According to HSE06, the Sr_Hf-V_O complex in ferroelectric orthorhombic HfO2 (charge +1, spin 1/2, on the O site with 3 Hf at a mean 2.10 Å, about C1 symmetry, nucleus: Hf with 7 O at 2.09 to 2.24 Å, 3.79 Å from the atom with the most spin) (remark: this charge is never the stable one; the electron may be partly the host's own; the isotropic part lacks core polarization) has a hafnium-177 hyperfine interaction tensor eigenvalue closest to zero of -8.10 MHz, a ¹⁷⁷Hf principal hyperfine coupling constant (middle by magnitude) of -11.1 MHz and a ¹⁷⁷Hf principal hyperfine coupling constant (largest in magnitude) of -11.7 MHz.